Formula  Space group  Case  Method  Remark  Result
Ca$_{2}$VO$_{4}$  Pbam  ↑↓↑↓ spin stacking of (010) planes  LDA+U  -  magnetic moment per atom 0.00 Bohr magnetons per atom
W$_{2}$Rh$_{2}$CoAl$_{5}$  P1  Cm-ordered  DFT-PBEsol  -  V/N 13.7 Å3/atom
CaCu2AsSb  P3m1  -  DFT-r2SCAN  -  heat of formation -0.44 eV per atom
Cs2K2Zn4Sb3P  Cm  +2.4% uniaxial strain along [001]  DFT-HSE06  -  calculated lowest direct bandgap 0.625 eV; E(ε) − E(0) 4.051 meV per atom; uniaxial tensile stress (negative in compression) 1.676 GPa
TlNa2Bi  Pmmn  -  DFT-HSE06  doubtful  calculated band-gap energy 0.46 eV
Lu$_{2}$SSe$_{2}$  Immm  -2% uniaxial deformation along [001]  DFT-r2SCAN  -  longest Lu–neighbour distance in the first coordination sphere 2.797 Å; average transverse strain 0.291 %
WReSeS$_{3}$  -  2D slab, +2% uniaxial strain along the shortest lattice vector  DFT-PBEsol  doubtful  electron work function 4.12 eV
MgCd$_{2}$Zn$_{4}$Te$_{7}$  R3m  (0001) biaxial strain, ε = +1.5%  MACE-MPA-0 (machine-learned potential)  -  V/N 33.1 Å3/atom